Calculated properties

Q: What does r²SCAN+SOC give for an IrSrGe₃(100) slab (space group #107) (6.7 Å film) (remark: doubtful: it includes the strain energy of another functional's geometry)?
A: The surface energy is 0.94 J m-2.

Task: estimate the DFT-HSE06 result for a Ni₂Pt(010) slab (space group #12) (5.5 Å film) (remark: doubtful).
Answer: WF 4.54 eV

Q: What does MS-PBEl give for Al-site Ge in AlTlAg₂S₄ (space group #82) (1 in 4) (remark: doubtful: it includes the strain energy of another functional's geometry)?
A: The energy of substitution is 2.60 eV.

Q: What does rVV10 give for S-site Br (next to 3 Mo) in Mo₃WS₄Te₄ (space group #187) (1 in 16)?
A: The energy of substitution is 1.01 eV.

Task: estimate the HSE06+D3(BJ) result for neutral Sn on the Pt site in Pt₂Sn₂TaSe₁₀ (space group #164) (45-atom cell).
Answer: electronic DOS in a window of about ±0.4 eV centered on the Fermi energy 0.138 states/eV per atom

Q: What does DFT-r2SCAN give for Al-site Ga (next to 6 Al and 6 Ta) in Al₂Ta₅TiC₄ (space group #156) (1 in 8)?
A: The electronic DOS in a window of about ±0.4 eV centered on the Fermi energy is 0.272 states/eV per atom.

Task: estimate the HISS+SOC result for a PtZr₂Si₂(100) slab (space group #127) (9.5 Å film).
Answer: electronic DOS in a window of about ±0.2 eV centered on the Fermi energy 0.337 states/eV per atom

Q: What does TM give for Fe₄ULiP₄ (space group #65)?
A: The theoretical band-gap energy is 0.00 eV.

Q: What does vdW-DF give for CrRh2 (space group I41/amd)?
A: The net spin moment is 0.49 Bohr magnetons per atom.

Q: What does PBEsol+DMFT give for RuIrScAs₂ (space group #22)?
A: The theoretical band-gap energy is 0.00 eV.

Task: estimate the HISS result for Sn₄Ir₄Sr₃ (space group #121).
Answer: electronic DOS in a window of about ±0.4 eV centered on the Fermi energy 0.407 states/eV per atom

Q: What does DFT-PBEsol give for Cu-site Mn (site 1 of 2) in Cu₂Yb (space group #194) (1 in 24) (remark: doubtful: the average over energy may be far from the value at the Fermi level itself, and can even change the other way)?
A: The electronic DOS in a window of about ±0.4 eV centered on the Fermi energy is 2.630 states/eV per atom and the near-E_F spin polarization is -4.32 %.